Calculated properties

orthorhombic ordered Si0.5Ge0.5 (Pmma), neutral copper at an interstitial site (Cu_{i}), 32-atom supercell by GFN1-xTB (tight binding) => calculated energy gap between occupied and unoccupied states 0.000 eV
In2Ga3Sb5 (C2), Be substituting for Ga (site 2 of 2), 1 in 9 by DFT (PBEsol) => calculated energy gap between occupied and unoccupied states 0.000 eV
stannite-type Cu2HgSnSe4, neutral native selenium interstitial (Se_{i}), 32-atom supercell by PW91 => calculated energy gap between occupied and unoccupied states 0.000 eV
trigonal SnGe2SeTe2 (P3m1), germanium-site boron (BGe) (next to 6 Te), 25% B-doped by LAK => calculated energy gap between occupied and unoccupied states 0.000 eV
trigonal In2AlP2As (P3m1), arsenic-site silicon (SiAs), substituted fraction x = 1/4 by HSE06 hybrid DFT => calculated energy gap between occupied and unoccupied states 0.000 eV
rhombohedral Ge5Si7 (R3), neutral germanium vacancy (VGe) (site 2 of 5), 24-atom supercell by HSE06 hybrid DFT (remark: doubtful: the moment doesn't fit the electron count, so bands are partly filled on this k-mesh) => calculated energy gap between occupied and unoccupied states 0.000 eV, total spin moment per cell 1.25 μ_B, highest spin moment of any atom 0.237 μ_B
rhombohedral CuGaSTe (R3m) by vdW-DF-cx => calculated energy gap between occupied and unoccupied states 0.142 eV
In2PAs (Pm), neutral In-on-P antisite (site 3 of 3), 24-atom cell by DFT (PBE) => calculated energy gap between occupied and unoccupied states 0.000 eV
InBiPBr, ultrathin sheet, at an in-plane biaxial strain of +2% by DFT (PBE) => calculated energy gap between occupied and unoccupied states 0.066 eV
monoclinic YAl3N4 (Cm), nitrogen-site carbon (CN) (site 3 of 8), 6.25% C-doped by HSE06@PBE => calculated energy gap between occupied and unoccupied states 1.612 eV, total spin moment per cell 1 μ_B, highest spin moment of any atom 0.207 μ_B
CuAu-I ordered In0.5Ga0.5As (P-4m2), arsenic-site germanium (GeAs), 6.25% Ge-doped by vdW-DF => calculated energy gap between occupied and unoccupied states 0.000 eV
BaScGeH (P-6m2), La substituting for Ba, 1 in 8 by r2SCAN meta-GGA => calculated energy gap between occupied and unoccupied states 0.000 eV
In2AsSb (P-4m2), Sn substituting for In (next to 4 As), 25% Sn by PBE+D3(BJ) => calculated energy gap between occupied and unoccupied states 0.000 eV
orthorhombic Mg2BiSb3O12 (Cmm2), neutral magnesium vacancy (VMg) (site 1 of 2), 36-atom supercell by HSE06 hybrid DFT => calculated energy gap between occupied and unoccupied states 0.276 eV, total spin moment per cell 1.999 μ_B, highest spin moment of any atom 0.463 μ_B
HfZr2S2Se4 (P3m1), Bi substituting for Se (site 3 of 4), 1 in 16 by DFT (PBE) => calculated energy gap between occupied and unoccupied states 0.000 eV
trigonal In4GaAlAs6 (P3m1), indium-site silicon (SiIn) (site 3 of 4), substituted fraction x = 1/12 by DFT (PBEsol) => calculated energy gap between occupied and unoccupied states 0.000 eV
ZrSe2 (P21/c), As substituting for Se (4-fold site), 1 in 16 by DFT-LDA => calculated energy gap between occupied and unoccupied states 0.000 eV
GeYSbTe4, tellurium-site phosphorus (PTe) (next to 3 Ge and 3 Sb) in a sheet, substituted fraction x = 1/16 by DFT (PBE) => calculated energy gap between occupied and unoccupied states 0.000 eV
hexagonal MoSeTe (P-6m2), molybdenum-site niobium (NbMo) (next to 6 Se), substituted fraction x = 1/8 by r2SCAN+rVV10 => calculated energy gap between occupied and unoccupied states 0.000 eV
CdHgSTe (P3m1), V substituting for Cd, under +0.8% of biaxial strain in the (0001) plane (on the ordered crystal's own axes), 25% V by HSE06 hybrid DFT (remark: doubtful: the moment doesn't fit the electron count, so bands are partly filled on this k-mesh) => calculated energy gap between occupied and unoccupied states 0.000 eV, total spin moment per cell 2.749 μ_B, highest spin moment of any atom 2.358 μ_B
cubic AlN (F-43m), neutral native nitrogen interstitial (N_{i}), 54-atom supercell by HSE06@PBE => calculated energy gap between occupied and unoccupied states 2.391 eV, total spin moment per cell 1 μ_B, highest spin moment of any atom 0.241 μ_B
WMo2Si6 (C222) by rev-vdW-DF2 => calculated energy gap between occupied and unoccupied states 0.000 eV
ordered Hf0.5Ti0.5Te2, ultrathin sheet by HSE06 hybrid DFT => calculated energy gap between occupied and unoccupied states 0.053 eV
Sc2O3 (R-3c), As substituting for O, 1 in 24 by r2SCANh => calculated energy gap between occupied and unoccupied states 1.739 eV, total spin moment per cell 1 μ_B, highest spin moment of any atom 0.338 μ_B
molybdenite (MoS2) (P6_3/mmc), sulfur-site arsenic (AsS), 25% As doping, +2% biaxial strain in the (0001) plane by PBE+D3(BJ) => calculated energy gap between occupied and unoccupied states 0.000 eV, calculated width of the largest electronic gap close to EF 0.213 eV
orthorhombic CuInSTe (I2_12_12_1) by revPBE => calculated energy gap between occupied and unoccupied states 0.029 eV
trigonal TiSnSe4 (P3m1), selenium-site chlorine (ClSe) (site 3 of 4), substituted fraction x = 1/16 by r2SCAN+D3(BJ) => calculated energy gap between occupied and unoccupied states 0.000 eV
half-Heusler YPtBi by SCAN => calculated energy gap between occupied and unoccupied states 0.000 eV
Mg5ZnO6 (C2/m), Au substituting for Mg (site 3 of 3), 10% Au by HSE06@PBE => calculated energy gap between occupied and unoccupied states 1.537 eV, total spin moment per cell 1 μ_B, highest spin moment of any atom 0.453 μ_B
trigonal Mo4S2Se5Te (P3m1), sulfur-site nitrogen (NS) (site 1 of 2), substituted fraction x = 1/6 by DFT-LDA => calculated energy gap between occupied and unoccupied states 0.000 eV
rhombohedral ordered SnSe0.5Te0.5 (R-3m) by mBJ (remark: doubtful: the k-points may have missed a band edge, or a crossing of bands) => calculated energy gap between occupied and unoccupied states 0.043 eV
hexagonal CsNiCl3 (P6_3/mmc) by HSE06 hybrid DFT => calculated energy gap between occupied and unoccupied states 4.118 eV, highest spin moment of any atom 1.662 μ_B; vs lab value: ordered moment = 1.04 μB (for Ni, neutron scattering)